DFT results

Crystal; Case; Method; Remark; Result
non-crystalline In-Zn oxide of metal composition In:Zn = 1:3; "Zn atom (bonded to 4 O; 3.29 Å from the defect) at an O vacancy (charge +2; the missing O was bonded to 4 Zn; nearest metals Zn at 2.4 Å, Zn at 2.5 Å, Zn at 2.6 Å, Zn at 2.6 Å and Zn at 3.3 Å)"; r2SCAN meta-GGA; "such values missed their lab check; a learned potential made the glass; includes a lasting rearrangement of the glass"; "QCC C_Q for Zn-67 17.8 MHz; electric-field-gradient (EFG) asymmetry η 0.31"
reaction Rh(acac)(cod)* → Rh(acac)* + cod* on Rh(111) precovered with 2.5 CH3 per nm²; 1.57 nm² cell, acac: acetylacetonate, cod: 1,5-cyclooctadiene; r²SCAN+rVV10//rev-vdW-DF2; "the same calculation in rev-vdW-DF2 missed its lab check on clean surfaces' barriers; the layer rearranges into a higher form than its reference, and a lower one may exist; the search may have missed a lower arrangement of the layer; DFT didn't follow the whole path; the slab's lower magnetic state isn't used"; activation energy (E_a) relative to the adsorbed reactant state 1.70 eV
perovskite CaTiO₃ with 1 Al substituting for Ti and 1 H interstitial per 8 formula units; lowest-energy configuration found, zero stress, space group P1, pseudocubic axes a ≤ b ≤ c, single-domain response at 0 K and constant strain; DFT-LDA; "the same calculation in r2SCAN+rVV10 missed its lab check; the cell is polar, so this may be a frozen ferroelectric's response; r2SCAN+rVV10 overestimates undoped CaTiO3's permittivity"; "average total (electronic + ionic) dielectric constant 95.4; zero-frequency relative permittivity along a 73.5; static κ along the b axis 100; static permittivity ε_c 113"
amorphous InGaZnO4 (cooled at 3 K/ps); "Ga atom (bonded to 4 O; 3.77 Å from the defect) at an O vacancy (charge 0; the missing O was bonded to 1 In, 1 Ga and 2 Zn; nearest metals In at 1.5 Å, Ga at 1.8 Å, Zn at 2.2 Å, Zn at 2.7 Å and Ga at 3.5 Å)"; r2SCAN meta-GGA; "not checked against measurements; a learned potential made the glass; includes a lasting rearrangement of the glass; with the core hole its sign may differ"; "ΔE_B(Ga 1s, initial state) with respect to the pristine-film Ga average -0.38 eV; ΔE_B(Ga 1s, initial state) with respect to the same site in the defect-free cell -0.35 eV"
bare (110) face of tungsten; reaction FC6H4NH2 → C6H5FN* + H* (by N-H scission), 1.13 nm² surface unit cell, gas-phase pressure of 10 Pa; transition-state theory on optB88-vdW//r²SCAN+rVV10; "r2SCAN+rVV10 missed its lab check on sticking probabilities; assumes that the H is carried off"; "log10 of the net rate per site in s⁻¹ at 150 °C, ignoring competing reactions 4.2; log10 of the net rate per site in s⁻¹ at 250 °C, ignoring competing reactions 4.3; log10 of the net rate per site in s⁻¹ at 350 °C, ignoring competing reactions 4.3; log10 of the net rate per site in s⁻¹ at 450 °C, ignoring competing reactions 4.3"
hydroxylated monoclinic ZrO2(-111), with 4.5 bridging OH per nm²; "Zr atom (in C9H17N2O3Zr; bonded to 2 N and 3 C, and to 2 O of the surface) of the adsorbed product of the step O-Zr(C5H5)(NMe2)2* + O3 → O-Zr(NMe2)2(C5H5O3)* (earlier: ZrCp(NMe2)3 binds at O-H and loses NMe2 as HNMe2), coverage 0.75 per nm²"; HSE06 ΔSCF on r²SCAN+rVV10 geometries; "not checked against measurements; the product may have lower forms; less sure for a transition metal in a compound"; core-level Zr 3d5/2 binding-energy shift (relative to Zr bonded to 3 N and 5 C in gaseous ZrCp(NMe2)3) -0.10 eV
CH₂C(CH₂)O(a) → CH₂C(CH)O(a) + H(a) on the Ru(10-15) facet; -; r²SCAN+rVV10//rev-vdW-DF2; the same calculation in rev-vdW-DF2 missed its lab check; activation energy (E_a) relative to the adsorbed reactant state 0.57 eV
aqueous oxidation of the Si-Si bond of SiH(OH)-SiH2 in the ring SiH(OH)(SiH2)3 (a cluster model of amorphous silicon) by peracetic acid; stepwise oxidation mechanism, 3 additional explicit waters, etchant concentration 1 mol/L; LC-ωPBE-D3(BJ)/SMD//B3LYP-D4; this method missed its lab check; "Gibbs free energy barrier at 25 °C (largest rise from the reactants or any preceding minimum) 85.9 kJ/mol; common logarithm of the transition-state theory (TST) rate per bond per second in 1 molar etchant at 25 °C -2.3"
monoclinic HfO₂; W(Hf)-Oᵢ pair, most stable geometry for each charge state; HSE06 hybrid DFT; "the supercell may bias an open shell's anisotropy; not checked against measurements"; "algebraically smallest eigenvalue of P_ij, the elastic dipole tensor, in the -1 charge state with E_F at the valence-band edge (positive if the crystal expands) -10.2 eV; middle eigenvalue of the elastic dipole tensor, charge state -1, E_F at the valence band maximum (positive for lattice expansion) -4.5 eV; highest principal component of the elastic dipole tensor, P_max (charge state -1, Fermi level at the valence band maximum, positive for expansion of the host) 0.8 eV"
amorphous In-Ga-Zn oxide (In:Ga:Zn = 3:1:2); "O atom (bonded to 2 In and 1 Ga; 3.73 Å from the defect) at an O vacancy (charge +2; the missing O was bonded to 3 In; nearest metals In at 2.1 Å, In at 2.2 Å, In at 2.6 Å, In at 2.7 Å and Zn at 3.6 Å)"; r2SCAN meta-GGA; "not checked against measurements; a learned potential made the glass; without the cell's charged background, about 0.2 eV higher per unit of positive charge; with the core hole its sign may differ"; "ΔE_B(O 1s, initial state) with respect to the pristine-film O average 0.20 eV; ΔE_B(O 1s, initial state) with respect to the same site in the defect-free cell 0.15 eV"
5-layer stack of InSe in AbbA BccB CaaC AbbA BccB stacking; stacking sequence read from the bottom up, capital letters denote anions; rev-vdW-DF2 with spin-orbit coupling; not checked against measurements; "VBM relative to the vacuum level above (at 0.12 of the way from Γ to K) -5.565 eV; layer-resolved VBM weight (layer 1, numbered bottom to top) 11 %; layer-resolved VBM weight (layer 2, numbered bottom to top) 23 %; layer-resolved VBM weight (layer 3, numbered bottom to top) 30 %; layer-resolved VBM weight (layer 4, numbered bottom to top) 24 %; layer-resolved VBM weight (layer 5, numbered bottom to top) 12 %"
aqueous conversion of [WO2(C3H2O4)(OH)(H2O)]⁻ (distorted octahedral, singlet, ligand bound by 2 carboxyl O) to [WO2(C3H2O4)(OH)]⁻ (trigonal bipyramidal, singlet, ligand bound by 2 carboxyl O); "balanced by liquid water; ligand, in any protonation state: malonate"; PBE0-D3(BJ)/SMD//B3LYP-D4 with no outer waters; not checked against measurements; standard Gibbs energy difference (products − reactants) at 25 °C 2.0 kJ/mol
clean TiN(100) surface; "reaction [C6H6N]* + HfCl4 → Cl* + [C6H6N]HfCl3 at a full inhibitor layer of aniline (bound by aniline → C6H6N* + ½ H2; 4.5 per nm²), 1.78 nm² supercell"; r²SCAN+rVV10; "not checked against measurements; in the adsorbed product the ligand only bridges to the surface; other bonds change too"; ΔE_rxn (separated reactants → adsorbed products) 0.29 eV
anosovite-type Ta₃N₅; La(Ta), site 8f (6 N, ⟨d⟩ = 2.09 Å), chemical potentials of the pure elements; rev-vdW-DF2 with HSE06 band edges; not checked against measurements; "energy of defect formation with the Fermi level at the gap centre 2.61 eV; preferred defect charge q with the electron chemical potential at mid-gap 0.00 e"
amorphous In-Ga-Zn-O (In:Ga:Zn = 2:2:1); O atom (bonded to 2 In and 1 Ga at 1.82 to 2.18 Å), quenched structure 1, no defects; r²SCAN with semicore states; "such values missed their lab check; a learned potential made the glass"; C_Q(¹⁷O) 6.09 MHz
gas-phase reaction Zn(EtCp)2 → Zn(EtCp) + EtCp; -; a collision-limit estimate on r²SCAN-D4//PBE0-D3(BJ); not checked against measurements; "log10 of an upper bound on the high-pressure rate constant in s⁻¹ at 200 °C -4.9; log10 of an upper bound on the high-pressure rate constant in s⁻¹ at 300 °C -0.4; log10 of an upper bound on the high-pressure rate constant in s⁻¹ at 400 °C 2.8"